Simulation summary

formula & space group & system & theory & remark & result \\
\hline
monoclinic HfZrS₂Se₂ & No. 10 & neutral point defect V_Hf (next to 2 S and 4 Se), supercell size: 24 atoms & r2SCAN+D3(BJ) & - & mean outward shift of the defect site's first shell of neighbours -0.175 Å; largest shift of a host atom 1.343 Å \\
At2Br & C2 & sheet, 2 layers & rVV10 & - & ionization potential 5.93 eV \\
monoclinic Mg₃HfTi₂N₆(0 1 0) slab & No. 12 & film thickness 4.6 Å & HSEsol & - & ionization potential 4.68 eV \\
monoclinic CuSnSbSe₃(1 1 0) slab & No. 11 & film thickness 10.7 Å & HISS & - & electron affinity 3.87 eV \\
ZrCuGe & Pnma & (001) surface, 14.6 Å film & PET-OMat-S (machine-learned potential) & - & surface energy 1.79 J/m² \\
orthorhombic SrNbNO₂ & No. 46 & point defect Ge_N, 1/6 substitution & r2SCAN+D3(BJ) & - & substitution energy 5.74 eV \\
tetragonal SrMoF₆(1 1 0) slab & No. 87 & film thickness 13.0 Å & r2SCAN & - & largest spin moment on one atom 1.864 μB \\
orthorhombic AlB₂PAs₂(1 0 0) slab & No. 44 & film thickness 8.8 Å & HLE17 & - & ionization potential 6.59 eV \\
monoclinic PbSnSSe & No. 6 & neutral point defect V_S (next to 1 Pb and 2 Sn), supercell size: 32 atoms & r2SCAN+rVV10 & - & mean outward shift of the defect site's first shell of neighbours -0.276 Å; largest shift of a host atom 0.438 Å \\
monoclinic CaOCl & No. 12 & - & vdW-DF-C09 & doubtful & hole mass (harmonic mean over directions) 2.333 m_e \\
orthorhombic TiRuSi & No. 62 & - & r2SCAN & - & lattice constant a 6.126 Å; lattice constant b 3.978 Å; lattice constant c 7.120 Å \\
orthorhombic LaAsS & No. 62 & neutral point defect As_S, 48-atom supercell, elemental reference states & r2SCAN & - & defect formation energy 3.03 eV \\
monoclinic TaSn₃S₆Se₂ & No. 6 & - & r2SCAN+rVV10 & - & lattice constant a 6.474 Å; lattice constant b 3.657 Å; lattice constant c 11.94 Å; density 5.214 g/cm³; mean distance to the nearest neighbour 2.538 Å; β of the conventional cell 90.33 ° \\
ZrTi₂Se₆ & - & sheet & r2SCAN & - & electron affinity 5.41 eV \\
tetragonal V₅Pt₄Pd & No. 123 & - & MACE-MPA-0 (machine-learned potential) & - & shear modulus (Hill average) 112.8 GPa; Young's modulus (Hill average) 290.0 GPa; elastic constant C11 427.5 GPa; elastic constant C12 117.5 GPa; elastic constant C13 144.0 GPa; elastic constant C33 365.5 GPa \\
Y2FePt3Ge4 & P-4m2 & Pd substituting for Pt (4-fold site), 1 in 12 & r2SCAN & - & density of states within about 0.4 eV of the Fermi level 0.449 states/eV per atom \\
orthorhombic Hf₂TaNbO₈ & No. 35 & neutral point defect V_Hf (site 2 of 2), supercell size: 24 atoms & r2SCAN & - & mean outward shift of the defect site's first shell of neighbours 0.162 Å; largest shift of a host atom 0.246 Å \\
monoclinic ZrTiSe₄ & No. 10 & point defect Ge_Se (next to 2 Ti and 1 Zr), 1/16 substitution & r2SCAN & - & density of states within about 0.4 eV of the Fermi level 0.334 states/eV per atom \\
orthorhombic In₄Ga₄As₅Sb₃ & No. 38 & point defect Te_Sb (site 2 of 2), 1/6 substitution & vdW-DF-cx & doubtful: it includes the strain energy of another functional's geometry & substitution energy -0.07 eV \\
tetragonal La₄YGa₅(1 1 0) slab & No. 123 & film thickness 5.2 Å & HSE06 & - & work function 2.87 eV \\
monoclinic calcium tungstate & No. 15 & point defect Lu_Ca, 1/4 substitution & r2SCAN & - & mean distance from the doped site to its 8 nearest neighbours 2.330 Å \\
rhombohedral Fe₃CoNi(112̄0) slab & No. 160 & film thickness 3.7 Å & EAM (force field) & not the ground state & surface energy 1.90 J/m² \\
monoclinic GeSi₅C₆ & No. 8 & point defect Al_Si (site 4 of 5), 10% Al-doped & GFN1-xTB (tight binding) & doubtful: this method may have relaxed the cell to another structure than the given one & density of states within about 0.4 eV of the Fermi level 0.163 states/eV per atom \\
hexagonal SnAsSe₃ & No. 186 & - & HSE06+D3(BJ) & - & computed band gap 0.00 eV \\